Calculated properties

monoclinic hafnium dioxide (space group P21/c, monoclinic), Sr_Hf, N↑ − N↓ equivalent to 1 μB at q = +1 and 0 μB at q = 0, higher-lying local minimum at q = 0; HSE06; total mass-weighted distortion ΔQ (+1/0) 3.04 amu^½ Å; ΔR_max between charge states +1 and 0 0.33 Å